TlPd3K2 (R-3m) | r²SCAN | unscreened plasma energy of free electrons 4.09 eV | least unscreened plasma energy over polarisations 3.22 eV | lowest plasmon 7.48 eV | plasmonic quality −ε1/ε2 at 633 nm 0.04 | sunlight absorbed by an opaque piece 48 % | daylight through a 10 nm film 31 %